compound  space group  case  theory  surface energy [J/m²]
In2 Mg3 S6  C2/m  (110) facet  r²SCAN  0.47
Nd1 Sb2 Th1  I41/amd  (100) facet  r²SCAN+rVV10  0.78
Sc2MgO  P63/mmc  (20-23) surface  r²SCAN  1.20
W2Si  I4/mcm  (112) surface  r²SCAN+rVV10  2.97
K2 Pd1 Se2  Immm  (011) facet  r²SCAN+rVV10  0.37
As2 Sr1 Zn2  P-3m1  (20-21) facet  r²SCAN  0.59
As1 S3 Tl3  R3m  (31-42) facet  r²SCAN+rVV10  0.35
Ba1 Ga2 O3 S1  Imm2  (010) facet  r²SCAN  0.73
Heusler Ru2FeSi  -  (111) facet  GGA-PBEsol  2.93
Cs2 Cu1 O2  I4/mmm  (310) facet  r²SCAN+rVV10  0.35
F1 Gd4 Na5 O16 Si4  I-4  (310) facet  r²SCAN  1.10
ordered Hf0.75Zr2.25O  R32  (10-10) facet  r²SCAN  1.98